MnPd2F6 (R3) (element: Pd) was studied in r2SCAN+U+V, where its average U value from linear response theory with r²SCAN equals 4.78 eV and its r2SCAN linear-response inter-site V averaged over the ligands equals 1.22 eV.